CN2Nb2Ti (I4/mmm); DFT-PBEsol; formation energy per atom -1.22 eV per atom
Cs2SrMnI2Br4 (I4/mmm); HSEsol; total magnetic moment per atom 0.50 Bohr magnetons per atom
MnPd2 (Immm); OFR2 (remark: not the ground state); formation energy per atom -0.21 eV per atom
tantalum tin selenide (TaSnSe2) (P-6m2); DFT (r2SCAN); DOS within ~0.4 eV of E_F 0.400 states/eV per atom
Ba-In-Sn compound Ba2In3Sn (Cm); hybrid DFT (HSE06); computed bandgap energy 0.00 eV
Nb-Mo-Pd compound NbMoPd (P4/nmm), -1% (001) biaxial strain; TM; computed bandgap energy 0.00 eV
yttrium niobium sulfide (YNbS4) (P2/c); PET-MAD-S 1.6 (machine-learned potential) (remark: without LO-TO splitting); highest optical phonon frequency at Γ 442 cm-1
ordered Mg0.8Zn0.2S (R3m); r2SCAN+D4; direction-averaged optical dielectric constant 4.068; isotropically averaged refractive index n(λ → ∞) 2.017; birefringence n_∥ − n_⊥ relative to the optic axis -0.024
SrTaN2 (R-3m); DFT-PBEsol; ab-plane electron-phonon resistivity at 300 K 31.68 μΩ·cm; phonon-limited resistivity along the c axis at 300 K 46.80 μΩ·cm; electron-phonon coupling parameter 0.776; electron mean free path at 300 K 3.486 nm
ordered Cs0.2Na0.8H (C2/m); DFT (r2SCAN); directionally averaged hole effective mass (harmonic mean) 1.448 m_0; highest phonon frequency at q = 0 for the cell used in the calculation 994.2 cm-1
GaGeKS4 (I-4), constrained to the KGaSnS4 lattice; r2SCAN+D3(BJ) (remark: without LO-TO splitting); highest optical phonon frequency at Γ 377 cm-1
Ta-Au-Cu compound TaAu2Cu (P4/mmm); hybrid DFT (HSE06); formation energy per atom -0.04 eV per atom